{"compound": "bare Cu(100)", "system": "ordered monolayer of the phosphonic acid C18H39O3P (R-PO(OH)2 → RPO3H* + ½ H2, R = octadecyl)", "method": "rev-vdW-DF2", "remark": "this kind of calculation missed its lab check; at one density or more, a proton has passed between the heads, so the equation gives their average form", "packing density with the lowest energy per molecule (out of 3.94, 4.51 and 5.26) [molecules/nm²]": 4.51}
{"compound": "pristine m-HfO2(001)", "system": "ordered monolayer of the carboxylic acid C11H5F17O2 (R-COOH → RCOO* + H*, R = 1H,1H,2H,2H-perfluorodecyl, H* on a surface anion)", "method": "BEEF-vdW on rev-vdW-DF2 geometries", "remark": "this kind of calculation missed its lab check; at one density or more, includes a rearrangement of the surface", "packing density with the lowest energy per molecule (out of 1.9, 2.53 and 3.79) [molecules/nm²]": 1.90}